First-principles data

[r²SCAN+rVV10] ScSiSe3 in R-3, rhombohedral, evaluated at temperature T = 300 K: median speed (heat carriers along the best direction) = 2.2 km/s, median lifetime (heat carriers along the best direction) = 22 ps
[r2SCAN] silver(II) pyrosulfate in P-1, triclinic: vibrational free energy (50 K) = 91 meV/atom, vibrational free energy (100 K) = 89 meV/atom, vibrational free energy (200 K) = 77 meV/atom, vibrational free energy (298 K) = 60 meV/atom, vibrational free energy (600 K) = -25 meV/atom, vibrational free energy (1000 K) = -189 meV/atom
[HSE06 with spin–orbit coupling] magnesium antimonate in P42/mnm, tetragonal, conduction-band electrons: Seebeck coefficient at 300 K (doping 1e+18 per cm³) = -344 μV/K, Seebeck coefficient at 300 K (doping 1e+19 per cm³) = -160 μV/K, Seebeck coefficient at 300 K (doping 1e+20 per cm³) = -45 μV/K
[PBEsol] MnLaGe in P4/nmm, tetragonal: resistivity at 300 K (a) = 120 μΩ cm, resistivity at 300 K (c) = 100 μΩ cm
[HSE06 with spin–orbit coupling] AlYC in Cmcm, orthorhombic, conduction-band electrons: Seebeck coefficient at 600 K (doping 1e+18 per cm³) = -15 μV/K, Seebeck coefficient at 600 K (doping 1e+19 per cm³) = -15 μV/K, Seebeck coefficient at 600 K (doping 1e+20 per cm³) = -15 μV/K, Seebeck coefficient at 600 K (doping 1e+21 per cm³) = -11 μV/K
[r²SCAN with spin–orbit coupling] Ba5OSe4 in I4, tetragonal, conduction-band electrons: Seebeck coefficient at 300 K (doping 1e+18 per cm³) = -496 μV/K, Seebeck coefficient at 300 K (doping 1e+19 per cm³) = -306 μV/K, Seebeck coefficient at 300 K (doping 1e+20 per cm³) = -147 μV/K, Seebeck coefficient at 300 K (doping 1e+21 per cm³) = -33 μV/K
[r2SCAN] Sc2CuAgO4 in P-6m2, hexagonal (remark: signs depend on the cell's orientation): ions' part of the Pockels coefficient (r22) = 0.09 pm/V
[HSE06 with spin–orbit coupling] ordered Bi2Se2.5S0.5 in C2/m, monoclinic: undoped Seebeck coefficient (best conducting, 300 K) = -105 μV/K, undoped Seebeck coefficient (best conducting, 600 K) = -122 μV/K, undoped Seebeck coefficient (best conducting, 900 K) = -124 μV/K, undoped Seebeck coefficient (second, 300 K) = -48 μV/K, undoped Seebeck coefficient (second, 600 K) = -85 μV/K, undoped Seebeck coefficient (second, 900 K) = -112 μV/K
[r2SCAN] pyrochlore Tc2Sm2O7, evaluated at temperature T = 300 K: frequency below which heat is carried (50%) = 54 cm-1, frequency below which heat is carried (90%) = 184 cm-1
[r2SCAN] MgTiNi2Sb2 in I-42d: mean electronic permittivity = 20.17
[HSE06] NiBiB3O7 in Aem2, orthorhombic: electronic permittivity = 3.91, refractive index = 1.98, birefringence = 0.050, reflectance below the gap = 0.108, electronic polarisability = 13.0 Å³ per formula unit
[r2SCAN] D03 Mg3La: rms displacement along one axis at 298 K (La) = 0.104 Å, rms displacement along one axis at 298 K (Mg) = 0.118 Å